Calculated properties

Cu3Au-type Ni3Mn, cell parameters taken from Ni3Pd | MGGAC (remark: doubtful) | mean Fermi speed 4.455 10⁵ m/s
Ag1 Ge1 (Cmcm) | PBEsol (remark: doubtful) | mean Fermi speed 9.287 10⁵ m/s